AlBSb2 (Amm2, No. 38)
functional: r²SCAN+rVV10
density of states within about 0.4 eV of the Fermi energy: 0.360 states/eV per atom

C6Mo2Ta3V (Pm, No. 6), -3% biaxial strain in the (100) plane
functional: DFT (PBE)
density of states within about 0.4 eV of the Fermi energy: 0.441 states/eV per atom
E(ε) − E(0): 38.84 meV atom⁻¹
average in-plane stress (tensile positive): -19.28 GPa

BGa5N3P3 (Cm, No. 8)
functional: DFT (PBE)
density of states within about 0.4 eV of the Fermi energy: 0.048 states/eV per atom

Co3Ni4Ge4 (P3m1), -0.5% biaxial strain in the (11-20) plane
functional: DFT-LDA
density of states within about 0.4 eV of the Fermi energy: 0.834 states/eV per atom

Os2B3C (Pmn21), at 8 GPa
functional: DFT (PBE)
density of states within about 0.4 eV of the Fermi energy: 0.364 states/eV per atom

MgTi2O4 (Fd-3m), at 5 GPa
functional: DFT (PBEsol)
density of states within about 0.4 eV of the Fermi energy: 0.548 states/eV per atom

C2SrV2 (P4mm, No. 99), no spin
functional: DFT (PBEsol)
density of states within about 0.4 eV of the Fermi energy: 0.735 states/eV per atom

GaLiTe2 (P4/mmm, No. 123)
functional: DFT (PBEsol)
density of states within about 0.4 eV of the Fermi energy: 0.379 states/eV per atom

Al2Ge3N8Zn3 (Cmm2, No. 35)
functional: DFT (PBEsol)
density of states within about 0.4 eV of the Fermi energy: 0.026 states/eV per atom

Cu4GaO8Ta (I-4m2, No. 119)
functional: AM05
density of states within about 0.4 eV of the Fermi energy: 0.312 states/eV per atom
spin polarization near the Fermi level: -14.40 %
largest atomic spin magnetic moment: 0.525 μ_B

C7GeSn8 (P3m1, No. 156), +0.8% biaxial strain in the (0001) plane
functional: rev-vdW-DF2
density of states within about 0.4 eV of the Fermi energy: 0.128 states/eV per atom
average in-plane stress (tensile positive): 1.868 GPa

Fe2MnNi3 (C2/m, No. 12)
functional: DFT (PBEsol)
density of states within about 0.4 eV of the Fermi energy: 1.067 states/eV per atom
spin polarization near the Fermi level: 9.82 %
largest atomic spin magnetic moment: 2.550 μ_B